DFT results

Crystal & Symmetry & Case & Method & Result \\
\hline
Ir & Fm$\bar{3}$m & substitutional Ar (Ir site) at the 1/2⟨110⟩ dislocation of edge character, b = 1/2⟨110⟩, line direction ⟨112⟩, slip plane (111), defect spacing of 9.4 Å along the line & PBEsol & distance from Ar to its nearest atom (in the bulk) 2.77 Å; Löwdin charge of Ar (in the bulk) 0.31 e \\
Mo & Im$\bar{3}$m & Ar_Mo at the 1/2⟨111⟩ screw dislocation, b = 1/2⟨111⟩, line direction ⟨111⟩, defect spacing of 8.1 Å along the line & PBEsol & distance from Ar to its nearest atom (at the core) 2.56 Å; Löwdin charge of Ar (at the core) 0.42 e; distance of its best site from the core's centre 1.3 Å; excess Voronoi volume of its best site in the clean core 3.3 % \\